DFT results

formula  space group  system  method  average distance from each atom to its closest neighbor [Å]  shortest Co–X distance (X in the first shell) [Å]  distance from cobalt to the furthest atom in its first coordination sphere [Å]
Al2CoIr  P4/mmm  +3% biaxial strain in the (001) plane, other dimensions held  r2SCAN meta-GGA  2.557  2.534  2.534